## molybdenum [Im-3m], hafnium atoms randomly occupying molybdenum lattice sites, N_defects/N_sites = 3.0/100, static ions, directional average
r2SCAN + Kubo-Greenwood on PBEsol geometries results
residual resistivity ρ0: 4.3 μΩ cm
residual resistivity per unit defect concentration: 1.4 μΩ cm per % of sites

## a-GaZnO (Ga:Zn = 1:1), Ga atom (neighbours O at 1.82, 1.87 and 1.92 Å; H at 1.54 Å; nearest metal Zn at 2.96 Å; 1.54 Å from the defect) at an O vacancy holding one H (charge -1; as H on metal; the missing O was bonded to 2 Ga and 1 Zn; nearest metals Zn at 1.7 Å, Ga at 1.7 Å, Ga at 2.1 Å, Zn at 3.4 Å and Ga at 3.5 Å)
LAK ΔSCF on r2SCAN geometries results
remark: not checked against measurements; a learned potential made the glass; metals trap two of the electrons; without the cell's charged background, about 0.2 eV higher per unit of positive charge
Ga 2p XPS binding energy shift vs. the mean over Ga atoms in the defect-free film: -0.38 eV

## gas-phase dissociation TaCl3(OEt) → TaCl3 + OEt
CCSD(T)//ωB97X-D3(BJ) results
remark: not checked against measurements; a ground state's spin is unsure; a structure keeps a stray imaginary mode
bond dissociation energy at 0 K: 4.55 eV

## supported Pd_3 cluster on bare ZrN(100), most stable cluster geometry obtained, surface reaction not included
GGA-PBEsol results
remark: the same calculation in r2SCAN+rVV10 missed its lab check; the flat form isn't level
cluster binding energy per atom vs. separated adatoms on the surface (positive = bound): 0.40 eV
E_detach (one atom to an isolated adatom): 0.50 eV
energy per atom relative to the bulk metal: 0.71 eV
average binding energy per atom of the supported cluster, free-atom reference (positive = bound): 3.74 eV